Computed values

## K4Nb6O17 (space group Pna21)
LAK results
heat of formation: -2.9 eV atom⁻¹

## LaIr3 (space group R-3m)
LAK results
heat of formation: -0.6 eV atom⁻¹

## hexagonal perovskite Ba3MgSb2O9
PBE0 results
heat of formation: -2.4 eV atom⁻¹

## hexagonal YSi2
HSE06 results
heat of formation: -0.5 eV atom⁻¹